Compound, Symmetry, Method, Result
SrCaZnSbAs, Cmc21, HSE06 with spin–orbit coupling, undoped carriers of each sign (600 K) 5.4e+15 per cm³; undoped carriers of each sign (900 K) 1.7e+17 per cm³
CaSc2Se4, P2/m, HSE06 with spin–orbit coupling, undoped carriers of each sign (900 K) 8.9e+15 per cm³